Computed values

| formula | space group | system | method | remark | result |
|---|---|---|---|---|---|
| Al2GaCo | Cmcm, #63 | - | HSE06 | - | density of states within about 0.2 eV of the Fermi energy 0.232 states/eV per atom |
| SnHgSeTe | Amm2, #38 | - | LDA | - | density of states within about 0.2 eV of the Fermi energy 0.379 states/eV per atom; Fermi-surface average of vF 9.538 10⁵ m/s |
| Sb2AsS2 | C2/m, #12 | - | LDA | - | density of states within about 0.2 eV of the Fermi energy 0.034 states/eV per atom |
| TaNbMoS6 | Cm | - | r²SCAN+D3(BJ) | doubtful | density of states within about 0.2 eV of the Fermi energy 0.258 states/eV per atom |
| Ga2Ir2Mg | P4/mbm, #127 | - | WC | - | density of states within about 0.2 eV of the Fermi energy 0.251 states/eV per atom |
| rock-salt gallium(II) telluride | Fm-3m, #225 | under uniaxial strain of +1% in the [110] direction, other dimensions fixed | LAK | - | density of states within about 0.2 eV of the Fermi energy 0.426 states/eV per atom; Fermi-surface average of vF 10.71 10⁵ m/s; strain energy 0.806 meV atom⁻¹; uniaxial stress (+ tensile, − compressive) 0.864 GPa |
| V2W2CN3 | Cmmm, #65 | - | PBEsol | - | density of states within about 0.2 eV of the Fermi energy 0.686 states/eV per atom |
| Tl2AuTi | P4/mmm, #123 | - | HSE06 | - | density of states within about 0.2 eV of the Fermi energy 0.399 states/eV per atom; Fermi-surface average of vF 6.222 10⁵ m/s |
| AlCo2Mn2Ti2Ge | P-4m2, #115 | - | r²SCAN | doubtful | density of states within about 0.2 eV of the Fermi energy 0.907 states/eV per atom; spin polarisation in the vicinity of the Fermi level -48.01 %; single-crystal elastic constant C11 164.7 GPa; single-crystal elastic constant C12 91.41 GPa; single-crystal elastic constant C13 112.7 GPa; single-crystal elastic constant C33 146.2 GPa |
| Ga5FeU | P4/mmm, #123 | - | r²SCAN | - | density of states within about 0.2 eV of the Fermi energy 0.790 states/eV per atom; spin polarisation in the vicinity of the Fermi level -35.87 %; largest atomic spin magnetic moment 1.124 μB |
| NbSnS2Se2 | P-3m1 | +1% biaxial strain in the (0001) plane | r²SCAN | - | density of states within about 0.2 eV of the Fermi energy 0.371 states/eV per atom |
| Pd3Cr | I4/mmm, #139 | external pressure of 2.5 GPa | r²SCAN | - | density of states within about 0.2 eV of the Fermi energy 1.218 states/eV per atom; spin polarisation in the vicinity of the Fermi level 67.61 %; largest atomic spin magnetic moment 3.490 μB |
| Pd6CuSb2 | P-62m, #189 | - | LDA | doubtful | density of states within about 0.2 eV of the Fermi energy 0.530 states/eV per atom |
| InPt4Ce | F-43m, #216 | (001)-plane biaxial strain: -2% | rev-vdW-DF2 | doubtful: the average over energy may be far from the value at the Fermi level itself, and can even change the other way | density of states within about 0.2 eV of the Fermi energy 0.948 states/eV per atom |
| Hg5Sn3 | P4/mmm | - | AM05 | doubtful | density of states within about 0.2 eV of the Fermi energy 0.426 states/eV per atom |
| Fe3Mo | P6_3/mmc, #194 | - | r²SCAN | doubtful: it relaxed to a cell whose proportions differ from the given one's by over 8% | density of states within about 0.2 eV of the Fermi energy 0.749 states/eV per atom; spin polarisation in the vicinity of the Fermi level -58.51 %; largest atomic spin magnetic moment 2.243 μB |